Simulation summary

Compound, Symmetry, System, Functional, Remark, Result, expt.
AgCuZnGeTe4, I-4, -, HSE06, -, calculated band gap 0.9 eV, -
Bi13O20, I23, -, r2SCAN+rVV10, -, E_f -1.3 eV per atom, -
ordered AlSb0.5As0.5, P-4m2, -, r2SCAN+rVV10, -, area-averaged γ of the equilibrium crystal shape (ECS) 0.82 J/m^2; largest {hkl} Wulff area fraction 64 %; flatness of the equilibrium crystal shape 1; particle elongation (Gibbs–Wulff construction) 1; Wulff shape sphericity Ψ 0.92; formation energy E_f of 5 nm NPs -0.212 eV per atom, -
Th3P4-type Th3As4, -, -, r2SCAN+rVV10, -, E_f -1.6 eV per atom, -
CsSmCdTe3, Cmcm, -, HSE06, 4f levels left out, calculated band gap 2.2 eV, -
FeSm2SrS5, I4/mcm, -, r2SCAN, -, volume 22 A^3/atom, -
Pt16MoY15P16, Fmm2, -, r2SCAN, -, ρ_calc 9.30 g/cm3; energy relative to the most stable decomposition products 38 meV per atom; cohesive energy 5.85 eV per atom; DOS at E_F 0.35 per eV per atom, -
PtNd2Na2O6(001) surface, C2, -, r2SCAN, -, surface energy σ 1.2 J/m^2, -
ZnY3N, Pnma, -, r2SCAN, -, ρ_calc 5.41 g/cm3; energy relative to the most stable decomposition products -30 meV per atom; cohesive energy 4.70 eV per atom; DOS at E_F 0.10 per eV per atom, -
InBiS, C2/m, -, r2SCAN, -, vertical energy spacing from the valence band edge to the next band below 0.37 eV, -
lithium hexatitanate (Li2Ti6O13), C2/m, -, r2SCAN, -, ρ_calc 3.25 g/cm3; energy relative to the most stable decomposition products 27 meV per atom; cohesive energy 6.41 eV per atom, -
Er2Ge2O7, Fd-3m, -, a search for surface states (r2SCAN), may differ on a face or cut of like energy; a learned potential puts a cut that couldn't be used 0.39 J/m² lower; 4f levels left out, calculated band gap of the surface at the semilocal level 2.96 eV, -
Ti8C3N2, R-3m, -, r2SCAN, -, ρ_calc 4.78 g/cm3; energy relative to the most stable decomposition products 16 meV per atom; cohesive energy 6.55 eV per atom; DOS at E_F 0.49 per eV per atom, -
gamma-orthorhombic boron, -, Cd_B defect, "r2SCAN, against HSE06's band edges", -, "donor ionization energy ΔE_D from the conduction band edge 0.60 eV; ionization energy of the deepest defect level, measured from the nearer band edge 1.01 eV", -
Sn4Au5, I4/m, -, r2SCAN+rVV10, -, ρ_calc 11.43 g/cm3; energy relative to the most stable decomposition products 121 meV per atom; cohesive energy 3.66 eV per atom; DOS at E_F 0.39 per eV per atom, -
ScAl2CON, P63mc, -, "r2SCAN, harmonic", -, "frequency of the lowest-lying optic mode at the Brillouin-zone centre (r²SCAN, imaginary taken as negative) 102 1/cm; r2SCAN frequency of the highest-lying Γ phonon before the LO-TO correction 857 1/cm; r2SCAN frequency of the softest cell-doubling mode (imaginary shown as negative) 62 1/cm; max. imag. phonon freq. (r2SCAN, listed as negative, 0 if none) 0 1/cm; ω_max (r2SCAN) 857 1/cm; phonon DOS centroid (r2SCAN) 461 1/cm", -
Ho5Tl2Ga, I4/mcm, (411) surface, r2SCAN, -, surface energy σ 1.1 J/m^2, -
Ti2MnMgO6, R3, -, r2SCAN+U, -, particle elongation (Gibbs–Wulff construction) 1, -
Zn2La4N, Fd-3m, -, r2SCAN, -, modulus of rigidity (G) 20 GPa; Young's modulus E 53 GPa, -
Zr8Ge7TcO32, C2, -, r2SCAN, -, ρ_calc 6.04 g/cm3; energy relative to the most stable decomposition products 29 meV per atom; cohesive energy 6.30 eV per atom, -
Co2Mg3Y4(10-1) surface, P2/m, -, r2SCAN+rVV10, -, electron work function 3.5 eV, -
SnCu4P10, R3m, -, "the study of doping limits (r2SCAN, against HSE06's band edges)", -, n-type doping limit below the CBM -0.68 eV; p-type doping limit relative to the valence band maximum 0.10 eV, -
BiCd2O6As, Cmc21, -, r2SCAN, -, ρ_calc 7.09 g/cm3; energy relative to the most stable decomposition products -26 meV per atom; cohesive energy 3.84 eV per atom, -
BiAu5Pd6(001) surface, Immm, -, RPBE, -, surface energy σ 0.8 J/m^2, -
YCuTe2, P3m1, -, r2SCAN, -, volume 28 A^3/atom, -
PaZrCo, P4/mbm, -, r2SCAN, -, ρ_calc 11.16 g/cm3; energy relative to the most stable decomposition products 88 meV per atom; cohesive energy 5.74 eV per atom; DOS at E_F 1.02 per eV per atom, -
tetragonal molybdenum disilicide(103) surface, -, -, r2SCAN+rVV10, -, electron work function 4.7 eV, MoSi2 (I4/mmm): work function = 4.73 eV
MnSn(BO3)2, R-3, -, r2SCAN+U, -, ρ_calc 4.77 g/cm3; energy relative to the most stable decomposition products -22 meV per atom, "density = 4.78 g/cm³ (tusionite, dolomite type, calculated from cell, X-ray)"
eta-Hf3N2(0001) surface, -, -, the study of adsorption in HSE06+D4 (starting from r2SCAN's structures), -, adsorption energy ΔE_H calculated with HSE06+D4 -1.62 eV, -
BiIn2Pr, P4/mmm, -, r2SCAN, 4f moments left out, total magnetic moment per atom 0.0 μB/atom, -
Hf3MgN4(31-1) surface, C2/m, -, r2SCAN, -, electron work function 1.9 eV, -
Ta4VSi3, I4/mcm, (210) surface, r2SCAN, -, surface energy σ 2.7 J/m^2, -